The (001) face of monoclinic Sc2(SeO3)(SeO4)(TeO3) in P2_1/c, No. 14 (terminated by O over O, Se and Te) was studied in r2SCAN, where its shift of the outer O atoms toward the vacuum, relative to the slab midplane equals -0.62 Å.

The (110) surface of rock-salt HoSe in Fm-3m (ending in HoSe over HoSe) was studied in r2SCAN, where its shift of the outer Ho atoms toward the vacuum, relative to the slab midplane equals -0.21 Å and its shift of the outer Se atoms toward the vacuum, relative to the slab midplane equals 0.12 Å.

Within r2SCAN, Aurivillius-phase Bi2W2O9(010) surface in Pbcn, No. 60 (terminated by 2 O over 4 O) is found to have a shift of the outer O atoms toward the vacuum, relative to the slab midplane of -0.02 Å.

Within r2SCAN+U, tetragonal ZnMn2F6(001) surface in P4_2/mnm, No. 136 (terminated by a half layer of ZnF2 over MnF2) is found to have a shift of the outer Zn atoms toward the vacuum, relative to the slab midplane of -0.31 Å and a shift of the outer F atoms toward the vacuum, relative to the slab midplane of -0.05 Å.

The (010) surface of BaSi7N10 in Pc (ending in N over Ba, 2 Si and 2 N) was studied in r2SCAN, where its shift of the outer N atoms toward the vacuum, relative to the slab midplane equals -0.01 Å.

Within r2SCAN, the (110) surface of Bi2Ti4O11 in C2/m (ending in Bi over O) is found to have a shift of the outer Bi atoms toward the vacuum, relative to the slab midplane of -0.30 Å.

rhombohedral Ba2CaSi2O6(01-15) surface in R-3m, No. 166 (terminated by BaO over SiO2) was studied in r2SCAN, where its shift of the outer Ba atoms toward the vacuum, relative to the slab midplane equals -0.55 Å and its shift of the outer O atoms toward the vacuum, relative to the slab midplane equals -0.29 Å.

Within r2SCAN, tetragonal Ti4MoC4(101) surface in I4/m, No. 87 (terminated by Ti over C and Ti) is found to have a shift of the outer Ti atoms toward the vacuum, relative to the slab midplane of -0.16 Å.

Within r2SCAN+rVV10, the (100) surface of Sc5Te4 in I4/m (ending in Te over Sc) is found to have a shift of the outer Te atoms toward the vacuum, relative to the slab midplane of 0.05 Å.

tetragonal TaNb3Ru4(100) surface in P4/mmm, No. 123 (terminated by a half layer of Ru over TaNb3) was studied in r2SCAN, where its shift of the outer Ru atoms toward the vacuum, relative to the slab midplane equals -0.25 Å.

tetragonal Ti4N5(110) surface in I4/m, No. 87 (terminated by a half layer of N over Ti and N) was studied in r2SCAN, where its shift of the outer N atoms toward the vacuum, relative to the slab midplane equals -0.05 Å.

Within r2SCAN+U, the (10-1) surface of Ca2MnWO6 in P21/c (ending in O over O, O and Ca) is found to have a shift of the outer O atoms toward the vacuum, relative to the slab midplane of -0.07 Å.